We ran MACE-MPA-0+D3(BJ) (machine-learned potential) on a substitutional phosphorus impurity at the selenium site (site 2 of 2) in ZrSe2 (P6_3/mmc) (1/24 substitution) and found that its substitution energy is 1.7 eV. We ran LAK on a substitutional bismuth impurity at the yttrium site (next to 6 Se) in ordered YSe0.75S0.25 (Pm-3m) (1/16 substitution) (remark: doubtful: it includes the strain energy of another functional's geometry) and found that its substitution energy is 3.4 eV. When In substituting for Sn (next to 3 Br and 3 I) in Sn3Br2I4 (P-3m1) (1 in 12) is calculated with DFT-LDA (remark: doubtful: it includes the strain energy of another functional's geometry), the substitution energy is 0.5 eV. When C substituting for N (site 3 of 3) in Ga2NAs (Pm) (1 in 6) is calculated with SevenNet-0 (machine-learned potential) (remark: doubtful: the reference from which the result counts may be unsound), the substitution energy is 1.4 eV.